First-principles data

InGaZnO$_4$ in a low-density amorphous state at 5.53 g/cm³, O atom (bonded to 2 In and 1 Zn at 2.01 to 2.11 Å), defect-free, melt-quenched sample 8
functional: r2SCAN
remark: such values missed their lab check; a learned potential made the glass
NQCC C_Q for ¹⁷O: 5.09 MHz
EFG tensor asymmetry: 0.09

B substituting for one Si atom at a depth of 0.6 Å in Si-terminated C54 TiSi$_2$(111), lattice constants ordered a < b < c
functional: RPBE on rescaled rev-vdW-DF2 geometries
remark: the same calculation in rev-vdW-DF2 missed its lab check on pure metals; the clean surface is partly reconstructed
substitutional incorporation energy (B source: gaseous BH$_3$ minus 3/2 H$_2$, Si sink: crystalline Si): 0.01 eV
segregation energy E$_{seg}$ with respect to the same type of site at a depth of 4.4 Å (negative if this site is favoured): -0.56 eV

amorphous indium gallium zinc oxide with an atomic ratio of In:Ga:Zn = 2:3:1, O atom (bonded to 2 In and 2 Ga; 4.00 Å from the defect) at interstitial H (charge +1; as a hydroxyl; nearest metals Ga at 2.4 Å, Zn at 2.8 Å, In at 2.8 Å, In at 3.4 Å and In at 3.5 Å)
functional: LAK on r2SCAN geometries
remark: such values missed their lab check; a learned potential made the glass
NQCC C_Q for ¹⁷O: -2.78 MHz

gaseous FeF2(CO)3, name: tricarbonyldifluoroiron
functional: ωB97M-V//ωB97X-D3(BJ)
ground-state 2S + 1 value: 5

(101)-oriented alpha-cristobalite SiO$_2$ with a silanol number of 4.9 OH/nm2 (all single silanols), reaction O-AlEt2* + H → O-AlEt(CH2CH2)* + H2 (hydrogen abstraction by a radical; following O-H* + AlEt3 → O-AlEt2* + C2H6; the grafted Al is bonded to one O and one OH of the surface), 1.63 nm² surface cell
functional: r2SCAN+rVV10
ε$_{HOMO}$ of the product slab relative to the vacuum level after removal of any volatile product: -4.17 eV
E$_{LUMO}$ − E$_{vac}$ of the slab after reaction, with any gaseous byproduct removed: -1.72 eV
Δμ$_z$ per cell (z outward, surface after the step minus surface before, any gaseous product removed): -0.07 e Å

Si(100)-(2×1), with one H on each dimer atom, reaction Si-H* + SiH2I2 → Si-SiH2I* + HI, 1.18 nm² cell, gas at 10 Pa
functional: transition-state theory on HSE06-D3(BJ)//r2SCAN+rVV10
remark: r2SCAN+rVV10 missed its lab check on sticking probabilities; an upper limit; other bonds change too; the saddle may be that of another motion; with estimated vibrations
log10 of the first-order rate constant for reaction of the adsorbed species, in s⁻¹, at 250 °C: -1.7

SiH adlayer on the Rh(211) surface, 1.07 nm² surface supercell
functional: RPBE//rev-vdW-DF2
remark: lies above a mixture of thinner and denser layers in rev-vdW-DF2
E$_f$ per adsorbate at 13.1 nm⁻² (average, referenced to SiH$_4$(g) and H$_2$(g)): -1.16 eV

gas-phase electron-impact dissociative ionization CHFBr + e⁻ → Br⁺ + CHF + 2e⁻
functional: B2GP-PLYP-D3(BJ)//ωB97X-D3(BJ)
remark: not checked against measurements
thermodynamic threshold (T = 0 K): 14.48 eV

reaction Ru(chd)(CO)3* + O* → Ru(chd)(CO)2* + CO2* on Ru(0001) precovered with 5.0 O per nm², 1.59 nm² cell, chd: 1,3-cyclohexadiene
functional: rev-vdW-DF2
remark: the barrier may be too low, as DFT didn't follow the whole path; DFT didn't follow the whole path
stretched Ru-C bond length in the TS geometry (bond breaking): 2.06 Å
C–O distance in the transition state, forming bond: 1.75 Å
rigid-slab imaginary frequency at the first-order saddle point, given as a positive number: 476 cm⁻¹
net adsorbate charge at the transition state from Bader analysis: -1.63 e
zero-point vibrational energy correction to the forward reaction barrier: -0.03 eV

surface reaction BH$_3$_ads → BH$_2$_ads + H_ads on Mo(110) with 5.3 × 10¹⁴ cm⁻² of preadsorbed Cl, 1.12 nm² surface supercell
functional: rev-vdW-DF2
remark: this method missed its lab check on clean surfaces' barriers; any barrier to entering the layer is left out
E$_{TS}$ relative to the gas-phase reactant: -2.11 eV

Hf$_{0.5}$Zr$_{0.5}$O$_2$ in the polar orthorhombic Pca2_1 phase, one Hf$_{16}$Zr$_{16}$O$_{64}$ quasi-random supercell as a single-domain (001) film, equibiaxial strain of 0%, Voigt axes set with 1 on the long axis and 3 on the polarization vector counted from the fluorite structure
functional: r2SCAN+rVV10
remark: not checked against measurements
effective d$_{33}$ of a film clamped by its substrate, along the film normal: -3.88 pm/V

amorphous In-Ga-O with In:Ga = 1:1, O atom (bonded to 2 In and 1 Ga at 1.88 to 2.12 Å), defect-free, melt-quenched sample 1
functional: LAK on r2SCAN geometries
remark: such values missed their lab check; a learned potential made the glass
NQCC C_Q for ¹⁷O: 5.66 MHz

bare Co(0001) surface, MoCl5 adsorbed on a full inhibitor layer of (dimethylamino)trimethylsilane (bound by SiMe3(NMe2) → SiC5H14N* + ½ H2; 2.0 per nm²), less one molecule per cell,, A = 1.47 nm², P = 10 Pa
functional: transition-state theory on r2SCAN+rVV10
remark: not checked against measurements; with estimated vibrations
base-10 logarithm of the equilibrium fractional coverage of the intact adsorbate at 400 °C, without reactions: 0.0

β-Si$_3$N$_4$(0001) (6.0 NH$_2$/nm², 6.0 NH/nm²), N atom (in C6H18N3Ti; bonded to 2 C and Ti; one of 3 alike) of the adsorbed product of the step N-H* + Ti(NMe2)4 → N-Ti(NMe2)3* + HNMe2, 0.67 nm⁻² coverage
functional: HSE06 ΔSCF on r2SCAN+rVV10 geometries
remark: its lab check passed, but had no case like this; the product may have lower forms
N 1s XPS binding energy referred to the vacuum level of the surface before adsorption and calibrated to a single measured peak: 402.11 eV
E$_B$(N 1s) − E$_B$(substrate N 1s): 1.67 eV

Mo interstitial in hydrogenated amorphous silicon (a-Si:H, 10 at.% H), ε$_F$ = E$_g$/2, referenced to the VBM
functional: PBEsol on r2SCAN geometries
remark: not checked against measurements; a learned potential made the glass; no lower charge was tried; this method may prefer other sites
q of the most stable charge state: 0.00 e

amorphous In-Ga oxide (In:Ga = 1:5), O atom (bonded to 2 In and 1 Ga; 2.82 Å from the defect) at interstitial H (charge -1; as H on metal; nearest metals Ga at 1.7 Å, In at 2.3 Å, Ga at 2.5 Å, In at 2.8 Å and In at 3.1 Å)
functional: LAK on r2SCAN geometries
remark: such values missed their lab check; a learned potential made the glass; usually not the lowest form at this charge
NQCC C_Q for ¹⁷O: 4.64 MHz

HfSiO$_4$ [I4$_1$/amd, #141], P–vacancy defect pair (P$_{\mathrm{Si}}$–V$_{\mathrm{Hf}}$), charge -1, C1 symmetry, atom: the defect's P, with 4 O as neighbours
functional: r2SCAN
remark: further local modes may be missing
largest wavenumber from the one-atom partial Hessian (rest of the lattice frozen): 830 cm⁻¹
ν̃_E (intermediate-stiffness axis, all other atoms fixed): 724 cm⁻¹
ν̃_E (softest axis, all other atoms fixed): 667 cm⁻¹

an isolated pair of neutral Br and I atoms, lowest electronic state found, head-on collision, by centre-of-mass energy
functional: scalar-relativistic PBE0
remark: not checked against measurements
minimum interatomic separation R$_{min}$ in a collision at 1 eV: 1.991 Å
minimum interatomic separation R$_{min}$ in a collision at 3 eV: 1.903 Å
minimum interatomic separation R$_{min}$ in a collision at 10 eV: 1.730 Å
minimum interatomic separation R$_{min}$ in a collision at 30 eV: 1.504 Å
minimum interatomic separation R$_{min}$ in a collision at 100 eV: 1.208 Å
minimum interatomic separation R$_{min}$ in a collision at 300 eV: 0.936 Å

wz-AlN with a cation-site La concentration of 8.33%, (0001) layer, -2% biaxial strain, one quasi-random Al$_{44}$La$_4$N$_{48}$ structure, lowest polarization-inversion path found with no constraint on the path, 48 formula units
functional: r2SCAN+rVV10
transition-state cell volume normalized per cation site: 21.72 Å3
c/a ratio at the saddle point: 1.658
calculated E$_{gap}$ (at the transition state): 3.43 eV

gaseous Mo(allyl)(CO), name: (allyl)(carbonyl)molybdenum
functional: ωB97M-V//ωB97X-D3(BJ)
remark: not checked against measurements; a ground state's spin is unsure
VIE: 6.69 eV
adiabatic ionization energy: 6.28 eV
vertical electron affinity (VEA): 0.76 eV
electron affinity E(optimized neutral) − E(optimized anion): 0.81 eV
anion vertical detachment energy: 0.81 eV

gas-phase dissociation C3F8 → i-C3F7 + F, parent molecule: octafluoropropane
functional: PBE0-D3(BJ)//ωB97X-D3(BJ)
remark: not checked against measurements
bond dissociation energy (BDE) at 0 K: 4.80 eV

loss of a C atom from CCN* to give CN* + C* on an Al-terminated θ-CuAl$_2$(001) slab
functional: optB88-vdW//rev-vdW-DF2
remark: not checked against measurements; the surface itself rearranges
reaction energy for separately adsorbed reactants and products: 0.85 eV

antipolar orthorhombic (Pbca) ZrO2 with Ba on 3.12% of the cation sites and compensating vacancies on 1.56% of the O sites, clamped to the polar phase's (001) plane at -3% biaxial strain, in its own lowest orientation, one quasi-random Zr31BaO63 cell
functional: r2SCAN+rVV10
remark: not checked against measurements
calculated E$_{gap}$ (counting any defect levels): 4.24 eV

gaseous HNsBu2, name: di-sec-butylamine
functional: PBE0-D3(BJ)//ωB97X-D3(BJ)
VIE: 8.07 eV
adiabatic ionization energy: 7.41 eV

the gas-phase reaction Ta(NtBu)(NMe2)3 + NH3 → Ta(NtBu)(NH2)(NMe2)2 + HNMe2
functional: PBE0-D3(BJ)
remark: not checked against measurements; the barrier from the reactants' complex may be much higher
enthalpy of activation at 298 K (one step, relative to separated reactants): 25.0 kJ/mol
ΔS$_{act}$ at 298 K, 1 bar (one step, reactants at infinite separation): -154 J/(mol K)

AgCd [Pm$\bar{3}$m, #221], relaxed using the r2SCAN functional
functional: r2SCAN + Boltzmann transport with a constant mean free path
remark: not checked against measurements; the lattice has imaginary phonons at 295 K in one or more functionals
orbital magnetoresistance with the field perpendicular to the current (three-axis average, field × mean free path = 100 T nm): 0.75 %
orbital magnetoresistance with the field perpendicular to the current (three-axis average, field × mean free path = 1000 T nm): 18 %
orbital contribution to the longitudinal magnetoresistance at Bλ = 100 T nm, averaged over x, y and z: 0.19 %
orbital contribution to the longitudinal magnetoresistance at Bλ = 1000 T nm, averaged over x, y and z: 6.7 %

amorphous indium gallium zinc oxide with an atomic ratio of In:Ga:Zn = 1:2:1, O vacancy holding one H (charge 0; as H on metal; the missing O was bonded to 1 In, 2 Ga and 1 Zn; nearest metals Ga at 1.7 Å, In at 1.8 Å, Ga at 2.1 Å, Zn at 2.6 Å and Zn at 3.6 Å)
functional: HSE06 on r2SCAN geometries
remark: not checked against measurements; a learned potential made the glass; this form is never the stable one in HSE06
rms width of the whole ESR spectrum from In, Ga and H hyperfine coupling: 161.9 mT
standard deviation of the full EPR spectrum due to In, Ga and H hyperfine splittings excluding the largest-contributing nucleus: 57.9 mT
spin delocalization (participation ratio, fraction of the ~170-atom cell): 0.048

silicon dangling bond with three oxygen back bonds near the interface between SiO$_2$ and Si(001) (model 2), 2.6 Å into the amorphous SiO2 from interface 1, total charge 0, reaction: Si• + H2 → Si-H + H
functional: RPBE
remark: one path at one site in one model; the products have a lower arrangement; the same calculation in HSE06 missed its lab check
reverse reaction barrier: 0.14 eV

freestanding HfO$_2$ membrane with (101) faces and 8 cation layers, derived from the polar oIII polymorph (Pca2_1), c as polar axis, peroxo groups on both surfaces from 1 additional O per 36 Å² on each
functional: r2SCAN+rVV10
remark: the same calculation in HSE06 missed its lab check; it may have no barrier to the lower form; only metastable; the k-mesh can miss a band edge
ionisation potential from the bulk valence band maximum at the positively polarised face: 6.89 eV
IE from the bulk valence band edge (P⁻ face): 9.04 eV

single Cu adatom at an Sb-substituted A-type step of Cu(111), with every second edge atom replaced by Sb
functional: transition-state theory on PBEsol with r2SCAN+rVV10's prefactor
remark: the same calculation in r2SCAN+rVV10 missed its lab check on barriers; the adatom is metastable, as it's lower once it enters or rearranges the surface; the added element's arrangement is assumed
terrace hopping rate per path at 25 °C: 6.2e+10 s⁻¹

ZrSi$_2$ [Cmcm, #63], randomly distributed Zr vacancies, 35% of Zr sites, equivalent to 11.8 per 100 total lattice sites
functional: PBEsol
remark: many defects may have changed form on relaxing; a cell changed shape, which a film might not allow
root mean square deviation (RMSD) of atomic positions from the lattice sites: 0.33 Å
largest principal strain against the perfect crystal at equal volume (in any cell, uncertain by up to 2 points): 3.5 %

Te-doped monoclinic ZrO$_2$ (P21/c) with 6.25% of cation sites substituted, zero external stress, random alloy modelled by one Zr$_{30}$Te$_2$O$_{64}$ SQS
functional: LDA
remark: not checked against measurements
calculated E$_{gap}$ (counting any defect levels): 2.94 eV